an intermediate of the gas-phase ligand exchange TiCpCl3 + Al(CH3)3 → Ti(CH3)CpCl2 + Al(CH3)2Cl (singlet state, after bond formation but before bond cleavage) was studied in r²SCAN-D4//ωB97X-D3(BJ) (remark: not checked against measurements), where its enthalpy at 298 K relative to the separated reactants equals -1.0 kJ/mol.
Within LAK on r²SCAN geometries, a Zn atom (bonded to 4 O; 3.92 Å from the defect) at an O vacancy (charge +2; the missing O was bonded to 3 In and 1 Ga; nearest metals Ga at 2.1 Å, In at 2.5 Å, In at 2.5 Å, In at 2.7 Å and In at 3.3 Å) in amorphous In-Ga-Zn oxide (In:Ga:Zn = 3:1:1) (remark: such values missed their lab check; a learned potential made the glass) is found to have a quadrupole coupling C_Q of ⁶⁷Zn of -34.8 MHz.
the polar Pca2₁ phase of ZrO2 with 6.25 cat.% Ti ((111) film, 0% biaxial strain, Zr30Ti2O64 SQS cell, homogeneous polarization switching via the tetragonal phase) was studied in HSE06 on r²SCAN+rVV10 geometries, where its calculated band gap (at the transition state) equals 4.85 eV.
Within HSE06 hybrid DFT, the H(i) defect in 2H-aluminum nitride (in the q = +1 charge state) is found to have a distance from H to N (the nearest N) of 1.01 Å, a distance from H to Al (the nearest Al) of 1.97 Å and a distance from H to Al (the 2nd to 4th nearest Al) of 2.33 Å.
PdAl2 (Fm-3m) was studied in PBEsol + Boltzmann transport (remark: the same calculation in r2SCAN missed its lab check), where its phonon-limited resistivity at 295 K equals 6.00 μΩ cm, its phonon-limited resistivity at 373 K equals 7.79 μΩ cm and its phonon-limited resistivity at 673 K equals 14.5 μΩ cm.
Within DFT (PBEsol), HfO2 in the tetragonal P42/nmc phase with 12.5% indium and 12.5% niobium substitution on the cation sublattice (fully relaxed, single Hf24In4Nb4O64 SQS) (remark: not checked against measurements; the tetragonal cell is distorted, and is tetragonal only on average) is found to have a shortest edge of the pseudocubic cell of 5.055 Å, a middle edge of the pseudocubic cell of 5.072 Å and a longest edge of the pseudocubic cell of 5.218 Å.
Within LAK on r²SCAN geometries, a Zn atom (neighbours O at 1.90, 1.96 and 2.10 Å; H at 1.72 Å; nearest metal Zn at 2.94 Å; 1.72 Å from the defect) at an O vacancy holding one H (charge -1; as H on metal; the missing O was bonded to 3 In and 1 Zn; nearest metals In at 2.1 Å, Zn at 2.3 Å, In at 2.5 Å, In at 2.8 Å and Ga at 3.0 Å) in InGaZnO4 in the amorphous state (remark: such values missed their lab check; a learned potential made the glass; it may ionize in a larger cell; metals trap two of the electrons, and in HSE06 such forms are almost never as stable as charge +1; includes a lasting rearrangement of the glass) is found to have a quadrupole coupling C_Q of ⁶⁷Zn of 24.0 MHz and a field-gradient asymmetry η of 0.15.
Within r²SCAN+rVV10, a 3-layer stack of WSi2N4 in AbBcBbA CaAbAaC AbBcBbA stacking (atomic planes listed from the bottom, A/B/C for anions and a/b/c for cations) is found to have a spacing between the facing atomic planes of layers 1 and 2 (from the bottom) of 2.993 Å and a spacing between the facing atomic planes of layers 2 and 3 (from the bottom) of 2.993 Å.
An O atom (bonded to Ru, and to 3 Ru of the surface; one of 2 alike) of intact adsorbed RuO4 on (2×2)-O/Ru(0001) (0.25 ML, hcp hollow) (coverage 0.99 × 10¹⁴ cm⁻²) was studied in r²SCAN ΔSCF on r²SCAN+rVV10 geometries (remark: its lab check passed, but had no case like this; partly dissociated, with a bond stretched by over 18%; at best metastable, as a reacted form is lower), where its core-level O 1s binding energy (from the Fermi level, calibrated to one measured line) equals 530.29 eV.
B2H6 adsorbed on pristine Si0.5Ge0.5(100) with tilted dimers in a p(2×2) arrangement (1.22 nm² periodic slab model) was studied in r²SCAN+rVV10 (remark: not checked against measurements; one random arrangement of the alloy), where its molecular adsorption energy (negative if bound) equals -0.41 eV.
Within ωB97X-D3(BJ), gaseous Zn(OH)(dmap)⁺ (doublet, rearranged, cation of: (1-dimethylamino-2-propoxo)(hydroxo)zinc) is found to have a zero-point energy of 5.019 eV.
Within r²SCAN + dilute-defect thermodynamics, interstitial Si in Mo5Si3 (I4/mcm) (remark: not checked against measurements) is found to have an effective formation energy at low temperature (stoichiometric crystal) of 5.00 eV.
c-C(CH2CH3)(O)CHCCHCH/Ir(211) was studied in rev-vdW-DF2 (remark: this method missed its lab check), where its formation energy (against CH4(g), H2O(g) and H2(g)) equals 5.97 eV.
An O atom (bonded to 2 Ga and 1 Zn; 1.94 Å from the defect) at an O vacancy (charge +2; the missing O was bonded to 1 In, 1 Ga and 2 Zn; nearest metals Ga at 2.0 Å, Zn at 2.1 Å, Zn at 2.6 Å, In at 2.7 Å and Zn at 3.2 Å) in a-In–Ga–Zn–O with cation ratio In:Ga:Zn = 1:1:4 was studied in r2SCAN meta-GGA (remark: such values missed their lab check; a learned potential made the glass; includes a lasting rearrangement of the glass), where its quadrupole coupling C_Q of ¹⁷O equals 6.38 MHz and its field-gradient asymmetry η equals 0.52.
cyclo-C(CCH)CHCHCHCH/CoAl(110) (Al/Co termination) was studied in rev-vdW-DF2 (remark: this method missed its lab check), where its formation energy (against CH4(g) and H2(g)) equals 6.94 eV.
Within HSE06 hybrid DFT, Mg on Si's site next to a vacancy of C in 4H-SiC (P63mc) (on the hexagonal site of Si and the quasi-cubic site of C, net spin 1 μB at charge +1 and 0 μB at charge 0) (remark: such barriers missed their lab check, and real ones can be far lower) is found to have a classical capture barrier from the configuration-coordinate curves (hole capture at charge 0) of 0.00 eV and a Marcus capture barrier (hole capture at charge 0) of 0.00 eV.
MgAg2In (Fm-3m) (structure optimized with r2SCAN) was studied in HSE06 + Boltzmann transport with a constant relaxation time (remark: the same calculation in r2SCAN missed its lab check on Hall coefficients for a constant mean free path; the lattice has imaginary phonons at 295 K in one or more functionals), where its ordinary weak-field Hall coefficient at 295 K (negative if electron-like) equals 1.55 ×10⁻¹⁰ m³/C.
Within r2SCAN meta-GGA, interstitial O in amorphous In-Ga-Zn oxide (In:Ga:Zn = 1:4:1) (at a site where it rests at charge 0 as a peroxide ion, with O bonded to Ga at 1.96 Å, In at 2.28 Å, and O bonded to Ga at 1.97 Å, Ga at 2.11 Å, Fermi level at the conduction band minimum, against ½O2) (remark: a learned potential made the glass; not checked against measurements, and a related check on crystals missed; one site in one model) is found to have a formation energy (charge 0) of 0.64 eV and a formation energy (charge -2) of -1.01 eV.
Within r²SCAN+rVV10, a free-standing (01-11) film of 6 cation layers cut from hexagonal (P-3m1) La2O3 (orientation given in the axes of a 3.9 × 3.9 × 6.1 Å cell, both faces clean) (remark: not checked against measurements) is found to have a mean bond length of O bound to 3 cations (at the surface) of 2.34 Å, a mean Bader charge of O bound to 3 cations (at the surface) of -1.37 e, a mean bond length of O bound to 4 cations (at the surface) of 2.35 Å, a mean Bader charge of O bound to 4 cations (at the surface) of -1.34 e, a mean bond length of O bound to 5 cations (at the surface) of 2.70 Å and a mean Bader charge of O bound to 5 cations (at the surface) of -1.44 e.
An O atom (bonded to H and C; donating an H bond to O) of intact adsorbed tBuCOOH on Mo(110), with half a layer of O in threefold hollows (2×1) (coverage 0.89 per nm²) was studied in r²SCAN ΔSCF on r²SCAN+rVV10 geometries (remark: its lab check passed, but had no case like this), where its core-level O 1s binding energy (from the Fermi level, calibrated to one measured line) equals 533.23 eV.
Within PBE0-D3(BJ), gaseous ZrCl3(acac) (acac: acetylacetonato) is found to have a dipole moment of 7.89 D, a HOMO energy of -8.01 eV, a calculated HOMO-LUMO gap of 5.31 eV, a zero-point energy of 306.0 kJ/mol, a standard entropy at 298 K of 512 J/(mol K) and a harmonic wavenumber of the strongest infrared band of 1645 cm-1.
Within RPBE//r²SCAN+rVV10, the reaction HBr(g) → HBr(surface, split or whole) on HBr-covered Ge(100), 4.7 molecules/nm² adsorbed on the clean p(2×2) buckled-dimer reconstruction (in-plane supercell area: 1.28 nm2) (remark: r2SCAN+rVV10 missed its lab check on metals; a rebuilt layer, which a real surface needn't reach) is found to have a mean reaction energy (from zero up to this coverage) of -0.97 eV and a mean reaction energy (from 3.1 per nm² up to this coverage) of -0.01 eV.
an isolated pair of neutral C and Mn atoms (lowest electronic state found, classical scattering by the repulsive part of the potential, by centre-of-mass energy) was studied in scalar-relativistic MP2 (remark: not checked against measurements; far from CCSD(T), as second order isn't enough), where its momentum-transfer cross section (at 100 eV) equals 1.80 Å², its momentum-transfer cross section (at 300 eV) equals 1.06 Å², its momentum-transfer cross section (at 1000 eV) equals 0.486 Å² and its momentum-transfer cross section (at 3000 eV) equals 0.197 Å².
Within r2SCAN meta-GGA, an O atom (bonded to 1 In and 2 Ga; 2.62 Å from the defect) at an O vacancy holding one H (charge -1; as H on metal; the missing O was bonded to 2 In and 1 Ga; nearest metals In at 1.4 Å, In at 1.8 Å, Ga at 2.3 Å, Zn at 3.4 Å and Zn at 3.4 Å) in a-In–Ga–Zn–O with cation ratio In:Ga:Zn = 1:3:2 (remark: not checked against measurements; a learned potential made the glass; metals trap two of the electrons, and in HSE06 such forms are almost never as stable as charge +1; without the cell's charged background, about 0.2 eV higher per unit of positive charge; with the core hole its sign may differ) is found to have an initial-state O 1s binding-energy shift (relative to its element's mean in the defect-free film) of 0.00 eV and an initial-state O 1s binding-energy shift (relative to the same atom without the defect) of 0.00 eV.
An O atom (bonded to 2 In and 1 Zn; 2.64 Å from the defect) at an O vacancy (charge +2; the missing O was bonded to 2 In and 1 Ga; nearest metals In at 2.2 Å, Ga at 2.5 Å, In at 2.5 Å, Zn at 3.4 Å and In at 3.9 Å) in a-In–Ga–Zn–O with cation ratio In:Ga:Zn = 1:1:2 was studied in r2SCAN meta-GGA (remark: such values missed their lab check; a learned potential made the glass; includes a lasting rearrangement of the glass), where its quadrupole coupling C_Q of ¹⁷O equals 5.02 MHz and its field-gradient asymmetry η equals 0.51.
Within CCSD(T)//ωB97X-D3(BJ), the gas-phase dissociative ionization e⁻ + CH2FCHF2 → CHF2 + CH2F⁺ + 2 e⁻ (parent molecule: 1,1,2-trifluoroethane) is found to have a thermochemical threshold energy at 0 K of 13.00 eV.
Within harmonic transition-state theory on RPBE//rev-vdW-DF2, the reaction TiI* → Ti* + I* on Si/Ti-terminated Ti5Si3(0001) (remark: its magnetic state may differ from rev-vdW-DF2's; the program warned about an electronic state; the saddle has no imaginary mode on a rigid slab) is found to have a log10 of the backward rate constant in s⁻¹ (300 °C, per site at unit coverages) of 9.3.
interstitial O in amorphous In-Ga-Zn oxide (In:Ga:Zn = 1:2:1) (at a site where it rests at charge 0 as a peroxide ion, with O bonded to Zn at 2.03 Å, In at 2.17 Å, and O bonded to In at 2.18 Å, In at 2.25 Å, In at 2.52 Å, Fermi level at the conduction band minimum, against ½O2) was studied in HSE06 (relaxed in HSE06) (remark: a learned potential made the glass; not checked against measurements, and a related check on crystals missed; one site in one model), where its formation energy (charge 0) equals 0.68 eV, its formation energy (charge -1) equals -0.56 eV and its formation energy (charge -2) equals -2.23 eV.
Within PBE0-D3(BJ)/SMD//B3LYP-D4 with no outer waters, the aqueous conversion of [Sn(HO2)(OH)3(H2O)2] (octahedral, singlet, ligand bound by 1 O, protonated at O) to [Sn(HO2)(OH)3(H2O)] (trigonal bipyramidal, singlet, ligand bound by 1 O, protonated at O) (balanced by liquid water; ligand, in any protonation state: peroxide) (remark: not checked against measurements) is found to have a standard Gibbs energy change at 25 °C of 6.7 kJ/mol.
substitutional C at the O site in amorphous Al2O3 between two Ru(0001) electrodes (at interface 1, 1.3 Å away from the last atomic plane of the electrode, bonded to 2×Al and 1×Ru, 10.5×10¹³ cm⁻²) was studied in HSE06 hybrid DFT (remark: one site in one model; the defect moves or rebonds away from this site; run without spin; not checked against measurements), where its formation energy at the electrode's Fermi level (against graphite and O2 molecules) equals 3.49 eV.
Within ωB97M-V//ωB97X-D3(BJ), the gas-phase reaction Hf(CH3O)(MeCp)2(CH3) + B(OH)(OSiH3)2 → Hf(OB(OSiH3)2)(MeCp)2(CH3) + CH3OH (second reactant: a molecular model of boron's hydroxyl; surface modeled: silica) (remark: not checked against measurements) is found to have an activation enthalpy at 298 K (from separated reactants, singlet path) of -8.0 kJ/mol.
Within r²SCAN-D4//ωB97X-D3(BJ), the gas-phase dissociative electron attachment e⁻ + EtC≡CEt → CH3CHCCCH2CH3 + H⁻ (parent molecule: 3-hexyne) (remark: not checked against measurements) is found to have a thermochemical threshold energy at 0 K of 2.69 eV.